Computed values

formula & symmetry & theory & remark & alloy formation enthalpy from the Fmm2 parent compounds Na$_3$SbS$_2$Se$_2$ and K$_3$SbS$_2$Se$_2$ [meV/atom] \\
\hline
KNa$_2$S$_2$SbSe$_2$ & Fmm2, #42 & PET-OMAD-S+D3(BJ) (machine-learned potential) & doubtful: the cell and its end members may not have kept one structure & -12.54 \\